Simulation summary

Within DFT (r2SCAN), Au6 Ba2 Bi1 Cu1 (C2/m) is found to have a D(EF) with spin-orbit interaction of 0.33 per eV per atom.
Mg1 O6 V1 Y2 (R-3) was studied in r2SCAN+U, where its energy above hull (E_hull) equals 70 meV atom⁻¹ and its ρ_calc equals 5.24 g cm⁻³.
ordered Cd0.5Zn0.5S (P-4m2) was studied in DFT (r2SCAN), where its m*_DOS (electrons) equals 0.18 m0, its effective conduction band density of states (300 K) equals 1.9e+18 cm^-3, its energy of the next conduction band above the lowest one equals 1.92 eV, its effective mass of a hole (m*h) equals 0.74 m0, its hole DOS effective mass equals 1.5 m0 and its effective valence band density of states (300 K) equals 4.6e+19 cm^-3.
LiEuH3 (Pm-3m) was studied in DFT (r2SCAN), where its 5d orbital population per Eu atom (occupied states) equals 1.5, its occupied Eu 5d band center relative to the Fermi level equals -4.57 eV, its 4f orbital population per Eu atom (occupied states) equals 6.9, its occupied Eu 4f band center relative to the Fermi level equals -0.38 eV, its 1s orbital population per H atom (occupied states) equals 1.3 and its occupied H 1s band center relative to the Fermi level equals -4.68 eV.
B3 Ca1 H1 O6 (Pna2_1) was studied in DFT (r2SCAN), where its band gap pressure coefficient equals 46.3 meV/GPa, its calculated volume deformation potential of the band gap aV equals -4.85 eV, its calculated V(∂Eg^dir/∂V) equals -5.05 eV and its bulk modulus of elasticity equals 105 GPa.
Within DFT (r2SCAN), Ni1 S2 Se3 Y6 (C2/m) is found to have a C11 of 137 GPa, a C12 of 37.1 GPa, a C13 of 48.0 GPa, a C22 of 137 GPa, a C23 of 47.5 GPa and a C33 of 124 GPa.
Within r2SCAN+U+rVV10, CrI2·2H2O (C2/m) is found to have an energy above hull (E_hull) of 12 meV atom⁻¹, a ρ_calc of 3.73 g cm⁻³ and a formation energy with SOC of -0.927 eV atom⁻¹.
Within DFT (r2SCAN), Ag1 O3 Rh1 (Pmma) is found to have a C11 of 298 GPa, a C12 of 86.5 GPa, a C13 of 129 GPa, a C22 of 252 GPa, a C23 of 115 GPa and a C33 of 240 GPa.
Rh4 V1 Zn3 (Pmmm) was studied in DFT (r2SCAN), where its L* equals 82, its CIELAB a* (+ red, − green) equals 0.00, its yellowness (b*) equals 2 and its CIELAB chroma equals 2.
Tin-119 Mössbauer spectra of La5 Sc4 Sn4 (I4/m) was studied in DFT (r2SCAN), where its tin isomer shift referenced to SnO2 or CaSnO3 equals 1.81 mm/s, its nuclear quadrupole splitting of Sn equals 0.34 mm/s, its electric field gradient Vzz at Sn equals -3.62 ×10²¹ V/m² and its quadrupole asymmetry parameter for tin equals 0.96.
Within DFT (r2SCAN), B2 Ca1 Pt5 (Immm) is found to have a formation enthalpy of -0.56 eV atom⁻¹.
Co2 Sb2 Sc1 Ti1 (Pmn2_1) was studied in DFT (r2SCAN), where its modulus of the titanium nuclear quadrupole coupling e²Qq/h equals 1.92 MHz and its position of the highest-frequency peak in the titanium NQR spectrum equals 0.398 MHz.